Compound  Case  Functional  Remark  Result
self-trapped holes (a peroxide at charge +2) in amorphous In-Ga-Zn oxide (In:Ga:Zn = 2:1:2)  on atoms within a few Å of an O site at the top of the valence band, originally bonded to In at 2.02 Å, In at 2.08 Å, Zn at 2.14 Å, Fermi level at the conduction band minimum, against the perfect film  HSE06  a learned potential made the glass; not checked against measurements, and a related check on crystals missed; a single hole may be bound too weakly; one site in one model; includes a lasting rearrangement of the glass  ΔE_f (charge +1) 1.87 eV
one added water molecule (whole or as two hydroxyls) in amorphous In-Ga-Zn oxide (In:Ga:Zn = 1:3:2)  at a site beside a void where it rests at charge 0 as two hydroxyls, with O bonded to Zn at 2.03 Å, Zn at 2.07 Å, In at 2.17 Å, and O bonded to Zn at 1.98 Å, Ga at 2.03 Å, Fermi level at the conduction band minimum, against water vapour  r2SCAN  a learned potential made the glass; not checked against measurements, and a related check on crystals missed; without dispersion; one site in one model; includes a lasting rearrangement of the glass  ΔE_f (charge 0) -1.22 eV
an interstitial O2 molecule in amorphous In-Ga-Zn oxide (In:Ga:Zn = 1:1:2)  at a site beside a void where it rests at charge 0 as a triplet O2 molecule, with O bonded to no metal, and O bonded to no metal, Fermi level at the conduction band minimum, against O2 gas  HSE06  a learned potential made the glass; not checked against measurements, and a related check on crystals missed; without dispersion; one site in one model  ΔE_f (charge 0) 1.30 eV; ΔE_f (charge -1) 0.73 eV; ΔE_f (charge -2) 0.65 eV
substitutional F at the O site in low-density amorphous InGaZnO4 (ρ = 5.24 g/cm³)  at an O site originally bonded to Ga at 1.87 Å, In at 2.11 Å, In at 2.15 Å, Fermi level at the conduction band minimum, against ½F2 and ½O2  HISS  a learned potential made the glass; not checked against measurements; one site in one model  ΔE_f (charge +1) -0.10 eV
CH3NC adsorbed on Mo(110)  -  optB88-vdW//rev-vdW-DF2  the same calculation in rev-vdW-DF2 missed its lab check  energy of formation from CH4(g), NH3(g) and H2(g) 1.13 eV
Ir(CH2CHCH2)2 adsorbed on Ir(111)  -  RPBE//rev-vdW-DF2  the same calculation in rev-vdW-DF2 missed its lab check  formation energy with Ir(s), CH4(g) and H2(g) as reference states 6.85 eV
Ti(CH3CH(CH3)O)3(CH3C(CH3)O) adsorbed on Al-terminated γ-TiAl(110)  -  rev-vdW-DF2  this method missed its lab check  formation energy referenced to solid Ti and gas-phase CH4, H2O and H2 1.76 eV
CH3CH adsorbed on the N termination of epsilon-TaN(10-11)  -  r²SCAN+rVV10//rev-vdW-DF2  the same calculation in rev-vdW-DF2 missed its lab check  ΔE_form (ref. CH4(g) and H2(g)) 0.59 eV